DFT results

r2SCAN gives a (11-20)-oriented surface of Au2TlKTe2 [P-3m1, trigonal] (7.0 Å thick layer) a surface energy γ of 0.24 J/m².

r2SCAN+SOC gives the point defect As_Se in Pt3Nb2S8Se2 [P-3m1, trigonal] (on 1 of 6 sublattice sites) a D(E) averaged from about 0.4 eV below to about 0.4 eV above EF of 0.334 states/eV per atom.

r2SCAN predicts that Zr2Ge [P31m, trigonal] has a unit-cell edge length a of 7.448 Å and a cell parameter along the c axis of 3.811 Å.

LDA gives a (100)-oriented surface of Al2InP2Sb [I-4m2, tetragonal] (6.2 Å thick layer) (remark: doubtful: it includes the strain energy of another functional's geometry) a surface energy γ of 0.89 J/m².

r2SCAN+rVV10 predicts that Ir substituting for Pb in galena (PbS) [Fm-3m] (6.25% Ir) has a computed ε(lowest unoccupied) − ε(highest occupied) of 0.000 eV.

r2SCAN gives the neutral point defect Ga_As in GaNaAs [C2/m, monoclinic] (calculated in a cell of 36 atoms) an avg. 1NN radial relaxation around the defect (+ outward, − inward) of -0.022 Å and a maximum host-atom displacement Δr_max of 0.191 Å.

r2SCAN+rVV10 gives the neutral point defect Al_W in WMnAl2O8 [Cmmm, orthorhombic] (calculated in a cell of 48 atoms) a M_tot per cell of 9.072 μB and a largest local spin magnetic moment μ_spin of 2.541 μB.

PBEsol gives As substituting for P in CrPd5P [P4/mmm] (1 in 4) a unit-cell edge length a of 3.888 Å, a cell parameter along the c axis of 6.768 Å, a ⟨d⟩ from the doped site to its 8 NNs of 2.450 Å and a per-atom volume change ΔV/V0 of 1.129 %.